At the DFT-r2SCAN level, Pt6Cu5P [C2/m] shows a mean Bader atomic volume of platinum of 16.6 Å^3, a mean Bader atomic volume of copper of 10.0 Å^3 and a mean Bader atomic volume of phosphorus of 11.3 Å^3. According to DFT-r2SCAN, NbRhP2 [Pnma] has a mean Bader atomic volume of niobium of 12.5 Å^3, a mean Bader atomic volume of rhodium of 14.9 Å^3 and a mean Bader atomic volume of phosphorus of 15.6 Å^3. At the DFT-r2SCAN level, LaNi3In2 [P-62m] shows a mean Bader atomic volume of lanthanum of 21.8 Å^3, a mean Bader atomic volume of nickel of 15.3 Å^3 and a mean Bader atomic volume of indium of 20.3 Å^3. According to DFT-r2SCAN, MgIr4B4 [P4_2/nmc] has a mean Bader atomic volume of magnesium of 5.7 Å^3, a mean Bader atomic volume of iridium of 17.5 Å^3 and a mean Bader atomic volume of boron of 7.0 Å^3.